Calculated properties

| crystal | symmetry | method | result |
|---|---|---|---|
| BaMgZnIn2 | I-4m2 | r2SCAN | ħω_p (intraband, unscreened) 4.75 eV; minimum unscreened ħω_p over polarizations 4.58 eV; ħω of the lowest plasmon 10.53 eV; plasmonic quality factor −ε1/ε2 at 633 nm 0.01; solar-weighted absorptance of an optically thick sample 42 %; T_lum (film thickness 10 nm) 23 % |
| Eu3NPb | Pm-3m | r2SCAN+rVV10 | ħω_p (intraband, unscreened) 1.95 eV; ħω of the lowest plasmon 11.35 eV; solar-weighted absorptance of an optically thick sample 61 %; T_lum (film thickness 10 nm) 35 %; average interband contribution to Im(ε) in the 800–2500 nm range 9.1 |
| Ga2PdPt5 | Pbam | r2SCAN | ħω_p (intraband, unscreened) 3.93 eV; minimum unscreened ħω_p over polarizations 3.69 eV; ħω of the lowest plasmon 21.11 eV; solar-weighted absorptance of an optically thick sample 41 %; T_lum (film thickness 10 nm) 10 %; spectral width of the hyperbolic regime 0.00 eV |
| AlRhTi2 | I4/mmm | r2SCAN | ħω_p (intraband, unscreened) 2.25 eV; minimum unscreened ħω_p over polarizations 1.56 eV; ħω of the lowest plasmon 16.60 eV; solar-weighted absorptance of an optically thick sample 42 %; T_lum (film thickness 10 nm) 23 %; spectral width of the hyperbolic regime 0.00 eV |